First-principles data

HfZr₂TiO₈ (hafnium zirconium titanium oxide) (space group Cmmm), N atom occupying an O lattice site (NO) (next to 1 Hf and 2 Zr), 1 in 16 by r2SCANh -> computed highest occupied to lowest unoccupied eigenvalue gap 2.172 eV, net spin magnetisation per cell 1 μB, largest local magnetic moment (spin contribution) 0.543 μB
Bi₂SbTe₃ (space group P3m1), neutral Te vacancy (VTe) (site 3 of 6), 36-atom cell by PBE+D3(BJ) -> computed highest occupied to lowest unoccupied eigenvalue gap 0.061 eV
Bi₃Sb₃Se₄Te₅ (space group P1), neutral native Se interstitial (Seᵢ), 30-atom cell by PBE+D3(BJ) -> computed highest occupied to lowest unoccupied eigenvalue gap 0.181 eV
zinc thioindate (ZnIn₂S₄), neutral Zn vacancy (VZn) in a sheet, 28-atom cell by HSEsol -> computed highest occupied to lowest unoccupied eigenvalue gap 0.096 eV, net spin magnetisation per cell 2 μB, largest local magnetic moment (spin contribution) 0.422 μB